DFT results

When a Zn atom (neighbours O at 1.95, 1.98 and 1.99 Å; nearest metal Zn at 2.65 Å; 2.04 Å from the defect) at an O vacancy holding one H (charge 0; as H on metal; the missing O was bonded to 1 In and 3 Zn; nearest metals Zn at 2.0 Å, Zn at 2.2 Å, Zn at 2.3 Å, In at 2.4 Å and Zn at 2.7 Å) in a-InZnO (In:Zn = 1:2) is calculated with r2SCAN (remark: a learned potential made the glass; it may ionize in a larger cell; this form is never the stable one in HSE06), the spin-up minus spin-down s-electron count in the atomic PAW sphere is 0.052 electrons, the spin-up minus spin-down p occupancy of the atom's PAW sphere is 0.053 electrons and the on-site d spin population (PAW sphere) is 0.011 electrons. When α-PbO2-type TiO2 with 1 In for Ti and 1 F for O in 8 formula units (lowest arrangement found, stress-free, space group P1) is calculated with HSE06 on r2SCAN+rVV10 geometries (remark: not checked against measurements; the α-PbO2-type cell's phonons weren't tested), the calculated electronic band gap is 4.3 eV. We ran ωB97M-V/SMD//B3LYP-D4 on the aqueous cleavage of the In-O bond of [In(OH)3-OSi(OH)3]⁻ (a cluster model of a silicate of In) by F⁻ (plus 3 explicit H2O, etchant conc. 1 M, route beginning with attachment of the incoming group to the metal) (remark: this method missed its lab check; continuum solvation is poor at so high a charge; the metal has fewer neighbors than in many solids, so may react far more easily than its film; the metal may hold too few waters; ωB97M-V's barriers on metals are below measured ones; forms with a further bridge, which can be much lower, were left out) and found that its activation free energy at 25 °C (largest rise from the reactants or any earlier minimum) is 41.1 kJ/mol and its log10 of the Eyring rate constant per bond (s⁻¹) at 25 °C and 1 M etchant is 5.6. We ran LAK + Boltzmann transport with a constant mean free path on Ga9 Pt2 Y3 [Immm, No. 71] (structure optimized with r2SCAN, axes chosen so that c > b > a) (remark: the same calculation in r2SCAN missed its lab check; so anisotropic that a polycrystal's value can lie far from the mean) and found that its apparent carrier concentration from the magnitude of the mean Hall coefficient at 295 K is 3.17 ×10²² cm⁻³ and its μ$_{Hall}$/ℓ (T = 295 K, MFP ℓ in nm) is 0.958 cm²/(V s). We ran rev-vdW-DF2 on the band of the bend of OH bonded to Si (the lower in wavenumber of 2 such; one mode per cell) at the reacting site before the step O-H* + Si(nPr)(OMe)3 → O-Si(nPr)(OMe)2* + MeOH on (101) surface of α-cristobalite SiO$_{2}$ with 4.9 Q³ silanols/nm² (cell area 1.6 nm²) (remark: not checked against measurements) and found that its I$_{IR}$ per cell (E ⊥ surface) is 160 km/mol. We ran HISS on a Ga vacancy near the interface of Al2O3 on GaN(0001) (depth 0.8 Å in GaN, interface 1 = Ga-polar (0001) GaN meeting Al$_{2}$O$_{3}$, 3 N + 1 O nearest neighbours) (remark: one site in one model; a metastable level in HSE06; the defect moves or rebonds away from this site; includes a wider rearrangement of the stack; not converged with the cell's size; a broken-symmetry spin state; the same calculation in HSE06 missed its lab check) and found that its +1/0 CTL relative to the GaN VBM is 2.08 eV. We ran r2SCAN on a Zn atom (bonded to 5 O; 2.85 Å from the defect) at interstitial H (charge -1; as H on metal; nearest metals Zn at 1.8 Å, In at 1.8 Å, Ga at 2.6 Å, Zn at 2.9 Å and Zn at 3.0 Å) in amorphous In-Ga-Zn oxide (In:Ga:Zn = 1:3:2) (remark: not checked against measurements; a learned potential made the glass; usually not the lowest form at this charge; without the cell's charged background, about 0.2 eV higher per unit of positive charge; with the core hole its sign may differ) and found that its Zn 1s binding energy shift in the initial-state approximation, relative to the Zn mean in the pristine film is -0.29 eV and its initial-state chemical shift of the Zn 1s XPS binding energy from the same atom's defect-free value is -0.02 eV. When oxygen vacancy defect in an amorphous SiO$_{2}$ capacitor with top and bottom Pt(111) electrodes (interface 1, a-SiO$_{2}$ side, 8.5 Å from the electrode's surface plane, site bonded to 2 Si, 9.9×10¹³ /cm²) is calculated with HSE06 (remark: one site in one model; run without spin), the formal charge state of the defect at the electrode's E$_{F}$ is 0.00 e, the number of electrons transferred from the defect to the electrode (Bader) is -0.01 and the minimum Si–Si separation across the vacancy is 2.40 Å. We ran r2SCAN+rVV10 on (2,4-dimethylpentadienyl)(ethylcyclopentadienyl)ruthenium adsorbed on clean (110) facet of Mo (1.12 nm² supercell) (remark: crowded by its periodic images; the adsorbed molecule has a nearly broken bond) and found that its minimum Ru(molecule)–Mo(surface) distance is 2.34 Å, its minimum C(molecule)–Mo(surface) distance is 2.22 Å, its largest Ru-C bond stretch on adsorption is 118 % and its q$_{Bader}$ of the adsorbed molecule is -2.35 e. We ran HSE06-D3//r2SCAN+rVV10 on Cl2 adsorbed on bare monoclinic ZrO2(-111) (coverage 0.75 per nm², reacted: split into Cl (on O) and Cl (on Zr), 1 Cl-Cl bond opened) (remark: not checked against measurements; other products may be lower) and found that its energy change on reactive adsorption of the gas-phase molecule (negative if exothermic) is -1.53 eV. When the reaction Ru(CH2CHCHCH2)(PhEt)(g) + 8 H2O(g) → Ru(s) + PhEt(g) + 4 CO2(g) + 11 H2(g) (PhEt: ethylbenzene) is calculated with optB88-vdW//rev-vdW-DF2 (remark: this method missed its lab check, putting depositions too far uphill), the electronic energy of reaction is 1.88 eV, the ΔG$_{rxn}$ (200 °C, each gas at 1 bar) is -3.78 eV, the ΔG$_{rxn}$ (300 °C, each gas at 1 bar) is -4.56 eV and the ΔG$_{rxn}$ (400 °C, each gas at 1 bar) is -5.36 eV. When C-doped polar orthorhombic HfO$_{2}$ (Pca2₁) with C on 6.25% of cation sites (0 GPa, Hf$_{30}$C$_{2}$O$_{64}$ quasirandom supercell, single configuration) is calculated with r2SCAN, the mean static relative permittivity at constant strain is 20.5, the static dielectric tensor component ε$_{11}$ at fixed strain, with 1 along the long axis a is 18.5, the static dielectric constant along b at fixed strain is 20.8 and the κ along the polar axis c (static, fixed strain) is 22.1. When Si-site Sb at the (111) ISF in silicon (Si) [Fd-3m, No. 227] (charge state 0, carrier included as in heavily doped material, relative to the bulk site) is calculated with HSE06 on r2SCAN geometries (VASP) (remark: not checked against measurements; the cell has little or no gap; may be wrong, to judge by measurements), the site energy at 0.4 Å from the fault center (hexagonal stacking) is -0.063 eV and the site energy at 2.8 Å from the fault center (hexagonal stacking) is -0.032 eV. When an isolated neutral W–Hg atom pair (lowest-energy electronic solution found, vs. two non-interacting atoms) is calculated with scalar-relativistic Hartree-Fock (remark: not checked against measurements), the two-body interaction energy at 0.45 Å separation is 7794.3 eV, the two-body interaction energy at 0.5 Å separation is 5448.5 eV, the two-body interaction energy at 0.6 Å separation is 2785.4 eV, the two-body interaction energy at 0.7 Å separation is 1542.9 eV, the two-body interaction energy at 0.8 Å separation is 894.0 eV and the two-body interaction energy at 0.9 Å separation is 535.9 eV. We ran DD-PBE0 on HSE06 geometries on a complex of a F substitutional on C and a B substitutional on C in 4H-silicon carbide [P6$_{3}$mc, No. 186] (4H polytype, charge +1, spin 1/2, on the quasi-cubic site of C and the quasi-cubic site of C, about C1 symmetry, nucleus: Si with 4 C at 1.87 to 1.89 Å, 2.91 Å from the atom with the most spin) (remark: this charge is never the stable one) and found that its N↑ − N↓ in the atom's Voronoi cell is 0.019 electrons. When a vacancy of Ge in diamond-cubic Ge [Fd-3m] (in its lowest form at each charge) is calculated with HSE06 (remark: the spin is unsure), the (-1/-2) double acceptor level above the valence band is 0.44 eV, the dε(-1/-2)/dP, referenced to the VBM is -14 meV/GPa and the pressure coefficient of the (-1/-2) transition level relative to the conduction band, as depth below the CBM is 65 meV/GPa.